PET-MAD-S 1.6+D3(BJ) (machine-learned potential) predicts that Al2NP (space group P3m1) has a softest optical mode frequency at q = 0 (negative if unstable) of 91.02 cm-1.
DFT-PBE gives LiPbTiH6 (space group F-43m) a softest optical mode frequency at q = 0 (negative if unstable) of -414.4 cm-1.
MACE-MPA-0+D3(BJ) (machine-learned potential) predicts that monoclinic ordered Zr0.5Ti2.5N2O3 (space group Cm) has a softest optical mode frequency at q = 0 (negative if unstable) of 101.0 cm-1.
DFT-PBE gives cubic NiGeAs (space group F-43m) a softest optical mode frequency at q = 0 (negative if unstable) of 136.8 cm-1.
GFN1-xTB (tight binding) predicts that tetragonal ordered AlP0.2As0.8 (space group I-4) has a softest optical mode frequency at q = 0 (negative if unstable) of 88.68 cm-1.
RPBE predicts that β-tridymite SiO2 (space group P63/mmc) (+1.6% uniaxial strain along [0001], other dimensions held) has a softest optical mode frequency at q = 0 (negative if unstable) of -97.37 cm-1.
DFT-PBEsol predicts that C15 ZrV2 (space group Fd-3m) (-2.4% biaxial strain in the (001) plane) has a softest optical mode frequency at q = 0 (negative if unstable) of 100.5 cm-1.
r²SCAN+D3(BJ) predicts that 1T-stannic selenide (shear strain of +1.8% between the [1-100] and [0001] directions) has a softest optical mode frequency at q = 0 (negative if unstable) of 122.3 cm-1.
PET-OMat-S (machine-learned potential) gives trigonal Co5Pt2Cu (space group P3m1) a softest optical mode frequency at q = 0 (negative if unstable) of 43.19 cm-1.
DFT-PBE gives AlBN2 (space group P3m1) (+2.4% uniaxial strain along [0001], other dimensions held) a softest optical mode frequency at q = 0 (negative if unstable) of 304.0 cm-1.
DFT-PBEsol gives cubic SrIr2 (space group Fd-3m) a softest optical mode frequency at q = 0 (negative if unstable) of 26.96 cm-1.
DFT-PBEsol predicts that rhombohedral ordered AlP0.5As0.5 (space group R3m) (+1% equibiaxial strain in (0001)) has a softest optical mode frequency at q = 0 (negative if unstable) of 86.24 cm-1 and a one-third of the trace of the high-frequency dielectric tensor of 8.960.
DFT-PBEsol gives InBGaAl2As5 (space group R3m) a softest optical mode frequency at q = 0 (negative if unstable) of 37.14 cm-1.
PBE+D3(BJ) predicts that monoclinic LiOH (anhydrous lithium hydroxide) (space group P2_1/m) has a softest optical mode frequency at q = 0 (negative if unstable) of 191.8 cm-1, a one-third of the trace of the high-frequency dielectric tensor of 2.673 and a direction-averaged n(0) of 1.635. When LiOH (P4/nmm) is measured, the refractive index is 1.464.
SevenNet-0 (machine-learned potential) predicts that orthorhombic ordered In0.25Ga0.75As0.5Sb0.5 (space group Cmm2) (+2% equibiaxial strain in (001)) has a softest optical mode frequency at q = 0 (negative if unstable) of 60.84 cm-1.
DFT-PBEsol predicts that Zn2SSe (space group P3m1) has a softest optical mode frequency at q = 0 (negative if unstable) of 42.29 cm-1.
PET-OMat-S (machine-learned potential) gives orthorhombic CrMn2Ni3P3 (space group Amm2) a softest optical mode frequency at q = 0 (negative if unstable) of 148.0 cm-1.
SevenNet-0 (machine-learned potential) predicts that cubic ordered Mg0.75Zn0.25O (space group Pm-3m) has a softest optical mode frequency at q = 0 (negative if unstable) of 165.9 cm-1.
DFT-r2SCAN gives Cu3Sn (space group P63/mmc) (+3% uniaxial strain along [1-100], other dimensions held) a softest optical mode frequency at q = 0 (negative if unstable) of 80.21 cm-1.
DFT (LDA) gives trigonal Hg3S2Te (space group P3m1) a softest optical mode frequency at q = 0 (negative if unstable) of 12.78 cm-1.
PET-OMat-S (machine-learned potential) predicts that cubic Fe3GaP (space group Pm-3m) has a softest optical mode frequency at q = 0 (negative if unstable) of -77.17 cm-1.
MACE-MPA-0 (machine-learned potential) predicts that cubic AuCoPtSn (space group F-43m) has a softest optical mode frequency at q = 0 (negative if unstable) of 60.56 cm-1.
DFT-PBE predicts that YAlN2 (space group P4/mmm) has a softest optical mode frequency at q = 0 (negative if unstable) of -311.9 cm-1.
PET-MAD-S 1.6 (machine-learned potential) gives Hg5Se4Te (space group I-4m2) a softest optical mode frequency at q = 0 (negative if unstable) of 21.66 cm-1.
DFT-PBE gives elpasolite caesium lithium yttrium chloride (space group Fm-3m) (under 6 GPa) a softest optical mode frequency at q = 0 (negative if unstable) of 55.75 cm-1 and a one-third of the trace of the high-frequency dielectric tensor of 3.269.
SevenNet-0 (machine-learned potential) gives cubic Sr2PbZrO6 (space group Fm-3m) (under 7.5 GPa) a softest optical mode frequency at q = 0 (negative if unstable) of -200.8 cm-1.
DFT-PBE predicts that hcp elemental cadmium has a softest optical mode frequency at q = 0 (negative if unstable) of 31.00 cm-1.
PET-OMat-S (machine-learned potential) predicts that cubic LiIn3 (space group Pm-3m) has a softest optical mode frequency at q = 0 (negative if unstable) of 57.95 cm-1.
DFT-PBE predicts that wurtzite ZnS (space group P63mc) (+1% biaxial strain in the (0001) plane) has a softest optical mode frequency at q = 0 (negative if unstable) of 67.46 cm-1 and a one-third of the trace of the high-frequency dielectric tensor of 5.853. As measured, unstrained ZnS (cubic, F-43m) has an electronic permittivity of 5.13.
PET-MAD-S 1.6 (machine-learned potential) gives tetragonal Li2PbPSb (space group P4mm) a softest optical mode frequency at q = 0 (negative if unstable) of 44.79 cm-1.
PET-MAD-S 1.6 (machine-learned potential) gives cubic InN (indium mononitride) (space group F-43m) ((001) plane strained biaxially by -2.4%, remaining dimensions unchanged) a softest optical mode frequency at q = 0 (negative if unstable) of 489.5 cm-1.
DFT-PBEsol gives tetragonal PdNiSi2 (space group P4mm) (under 3 GPa) a softest optical mode frequency at q = 0 (negative if unstable) of 158.3 cm-1.